DFT results

Crystal & System & Theory & Remark & Result \\
\hline
the gas-phase ligand exchange WBr5 + SiH2I2 → WBr4I + SiH2BrI & - & transition-state theory with Eckart tunneling on ωB97M-V//ωB97X-D3(BJ) & not checked against measurements; strong spin-orbit coupling is left out & log10 of the reaction efficiency k/k$_{coll}$ at 100 °C in the high-pressure limit -15.2; log10 of the reaction efficiency k/k$_{coll}$ at 200 °C in the high-pressure limit -13.4; log10 of the reaction efficiency k/k$_{coll}$ at 300 °C in the high-pressure limit -12.3; log10 of the reaction efficiency k/k$_{coll}$ at 400 °C in the high-pressure limit -11.4 \\
homogeneous gas reaction in which PtF$_6$ and In(CH$_3$)$_3$ swap ligands to yield Pt(CH$_3$)F$_5$ and In(CH$_3$)$_2$F & - & transition-state theory with Eckart tunneling on ωB97M-V//ωB97X-D3(BJ) & not checked against measurements; in ωB97M-V at 300 °C it's limited by collisions, so only an upper bound; one step's saddle wasn't found in DFT; overstated, as the saddle lies below the reactants; the pair may be trapped as a complex; strong spin-orbit coupling is left out & log10 of the reaction efficiency k/k$_{coll}$ at 100 °C in the high-pressure limit 0.0; log10 of the reaction efficiency k/k$_{coll}$ at 200 °C in the high-pressure limit 0.0; log10 of the reaction efficiency k/k$_{coll}$ at 300 °C in the high-pressure limit 0.0; log10 of the reaction efficiency k/k$_{coll}$ at 400 °C in the high-pressure limit 0.0 \\
the gas-phase oxidative addition Ir(hfac)(CO) + N2H4 → Ir(hfac)(NH2)2(CO) & hfac: hexafluoroacetylacetonate & transition-state theory with Eckart tunneling on ωB97M-V//ωB97X-D3(BJ) & this method missed its lab check on rates; spin-contaminated; overstated, as the saddle lies below the reactants; may be far slower at low pressure & log10 of the reaction efficiency k/k$_{coll}$ at 100 °C in the high-pressure limit -5.0; log10 of the reaction efficiency k/k$_{coll}$ at 200 °C in the high-pressure limit -5.1; log10 of the reaction efficiency k/k$_{coll}$ at 300 °C in the high-pressure limit -5.1; log10 of the reaction efficiency k/k$_{coll}$ at 400 °C in the high-pressure limit -5.1 \\
gas-phase protolysis MoH(CH3O)Cp2 + CH3OH → Mo(CH3O)2Cp2 + H2 & - & transition-state theory with Eckart tunneling on ωB97M-V//ωB97X-D3(BJ) & this method missed its lab check on rates & log10 of the reaction efficiency k/k$_{coll}$ at 100 °C in the high-pressure limit -31.9; log10 of the reaction efficiency k/k$_{coll}$ at 200 °C in the high-pressure limit -26.2; log10 of the reaction efficiency k/k$_{coll}$ at 300 °C in the high-pressure limit -22.4; log10 of the reaction efficiency k/k$_{coll}$ at 400 °C in the high-pressure limit -19.7 \\
gas-phase silylation Ir(cod)Cp + SiH4 → Ir(SiH3)(cod) + CpH & cod: 1,5-cyclooctadiene & transition-state theory with Eckart tunneling on ωB97M-V//ωB97X-D3(BJ) & not checked against measurements; in ωB97M-V at 300 °C it's limited by the products' separation, so only an upper bound; a lower saddle may exist & log10 of the reaction efficiency k/k$_{coll}$ at 100 °C in the high-pressure limit -26.4; log10 of the reaction efficiency k/k$_{coll}$ at 200 °C in the high-pressure limit -20.3; log10 of the reaction efficiency k/k$_{coll}$ at 300 °C in the high-pressure limit -16.4; log10 of the reaction efficiency k/k$_{coll}$ at 400 °C in the high-pressure limit -14.2 \\
gas-phase reaction RuCp2 + SiCl(OSiH3)3 → RuCpCl + Si(OSiH3)3(cyclo[CHCHCHCHCH]) & second reactant: a molecular model of a chloride; surface modeled: silica & transition-state theory with Eckart tunneling on ωB97M-V//ωB97X-D3(BJ) & not checked against measurements & log10 of the reaction efficiency k/k$_{coll}$ at 100 °C in the high-pressure limit -38.2; log10 of the reaction efficiency k/k$_{coll}$ at 200 °C in the high-pressure limit -31.5; log10 of the reaction efficiency k/k$_{coll}$ at 300 °C in the high-pressure limit -27.1; log10 of the reaction efficiency k/k$_{coll}$ at 400 °C in the high-pressure limit -24.0 \\
gas-phase reaction Hf(CH3O)3Cp + HOSiH2OSiH2OH → Hf(OSiH2OSiH2OH)(CH3O)2Cp + CH3OH & path: direct proton transfer from the second OH; second reactant: a molecular model of a pair of neighbouring silanols; surface modeled: silica & transition-state theory with Eckart tunneling on ωB97M-V//ωB97X-D3(BJ) & not checked against measurements; overstated, as the saddle lies below the reactants & log10 of the reaction efficiency k/k$_{coll}$ at 100 °C in the high-pressure limit -1.5 \\
abstraction reaction IrCl(CO)$_3$ + CH$_3$ → Ir(CO)$_3$ + CH$_3$Cl in the gas phase & - & transition-state theory with Eckart tunneling on ωB97M-V//ωB97X-D3(BJ) & not checked against measurements; strong spin-orbit coupling is left out & log10 of the reaction efficiency k/k$_{coll}$ at 100 °C in the high-pressure limit -14.5; log10 of the reaction efficiency k/k$_{coll}$ at 200 °C in the high-pressure limit -12.1; log10 of the reaction efficiency k/k$_{coll}$ at 300 °C in the high-pressure limit -10.6; log10 of the reaction efficiency k/k$_{coll}$ at 400 °C in the high-pressure limit -9.5 \\